- hexagonal ZrSc2O (P6_3/mmc, hexagonal): HSE density of states within about 0.2 eV of the Fermi level 0.610 states/eV per atom
- trigonal ordered HgSe0.625Te0.375 (P3m1, trigonal), fixed Cd8Se5Te3 cell: GGA-PBEsol calculated band gap 0.00 eV
- monoclinic Sn3HgPb2Se6 (C2/m, monoclinic): BLYP hole mass (harmonic mean over directions) 0.383 m_e
- GaAl2As3 (P3m1), +0.8% biaxial strain in the (11-20) plane: GGA-PBEsol energy relative to the unstrained cell 1.305 meV/atom, mean in-plane stress, positive in tension 1.171 GPa
- Fe2Ni2Al (R-3m): PET-OMat-S (machine-learned potential) shear modulus (Hill average) 45.63 GPa, Young's modulus (Hill average) 125.8 GPa, elastic constant C11 309.8 GPa, elastic constant C12 130.6 GPa, elastic constant C13 87.41 GPa, elastic constant C33 320.2 GPa
- Zr4W (I4/m), on the lattice of Ta4W: r²SCAN (remark: without LO-TO splitting) highest zone-center phonon 238 cm-1
- Mn3N (P6322): PET-OMat-S (machine-learned potential) (remark: not the ground state) lowest optical phonon at the zone centre (negative if imaginary) 134.1 cm⁻¹
- Sn3Pt2S8Se2 (P3m1): DD-r2SCANH calculated band gap 1.23 eV
- trigonal Mo6B2Ge (P312, trigonal): PET-MAD-S 1.6 (machine-learned potential) volume 14.6 Å³/atom
- BaAuGe (P63/mmc): LDA density of states within about 0.2 eV of the Fermi level 0.819 states/eV per atom
- Ga3B2P3Sb2 (R3m): r²SCAN volume 19.6 Å³/atom
- NaLiRb2S2 (C2): HSE (remark: doubtful) hole mass (harmonic mean over directions) 1.232 m_e
- tetragonal Ga3Rh2Ru (P4/mmm, tetragonal): LDA (VWN) density of states within about 0.2 eV of the Fermi level 0.299 states/eV per atom
- rhombohedral Sr2TeI2 (R-3m, rhombohedral): LDA lowest optical phonon at the zone centre (negative if imaginary) 47.38 cm⁻¹
- tetragonal Ru2SrGeAs (I4mm, tetragonal): PBEsol+DMFT largest lasting moment of a d shell in the paramagnet 0.101 μB, largest instantaneous moment of a d shell 1.439 μB, mass enhancement of the quasiparticles 1.128
- Ta2O5 (C2/m): HISS+SOC (remark: doubtful: a label or description may not fit the structure that was computed) calculated band gap 5.50 eV [measured: Ta2O5 (phase not stated): band gap 4.0 eV (n-type)]
- trigonal ReNb2ZrS8 (P3m1, trigonal), (0001)-plane biaxial strain: +1.6%: r2SCAN+D3(BJ) density of states within about 0.4 eV of the Fermi level 0.436 states/eV per atom, spin polarisation near the Fermi level -23.14 %, largest spin moment on one atom 0.474 μB, energy relative to the unstrained cell 7.607 meV/atom, mean in-plane stress, positive in tension 3.735 GPa
- monoclinic ordered ZnS0.5Se0.25Te0.25 (Pm, monoclinic), uniaxial [100] strain of -1.6%: r²SCAN lattice constant a 6.433 Å, lattice constant b 4.002 Å, lattice constant c 6.921 Å, density 4.960 g/cm³, mean distance to the nearest neighbour 2.382 Å, shortest distance from Te to its first shell of neighbours 2.572 Å
- rhombohedral ordered In0.25Al0.75P0.75Sb0.25 (R3m, rhombohedral): r²SCAN volume 23.9 Å³/atom
- orthorhombic Si7C (Pmm2, orthorhombic), +2.4% strain along the [010] axis, no transverse cell relaxation: Tersoff (force field) energy relative to the unstrained cell 6.357 meV/atom, uniaxial stress, positive in tension 4.932 GPa
- monoclinic BiAl2AsTe4 (P2/m, monoclinic): PET-OMat-S (machine-learned potential) elastic Debye temperature 190.6 K
- orthorhombic BaO3 (Aea2, orthorhombic): PBE0+SOC lowest optical phonon at the zone centre (negative if imaginary) 54.99 cm⁻¹
- orthorhombic Ti3Ge2Si4 (C222, orthorhombic): SevenNet-l3i5 (machine-learned potential) shear modulus (Hill average) 62.09 GPa, Young's modulus (Hill average) 162.1 GPa, Poisson's ratio (Hill average) 0.306, longitudinal speed of sound in a polycrystal 6.651 km/s, transverse speed of sound in a polycrystal 3.518 km/s, elastic Debye temperature 477.4 K
- rhombohedral TaZrC (R3m, rhombohedral), fixed TiTaC cell: mBEEF calculated band gap 0.00 eV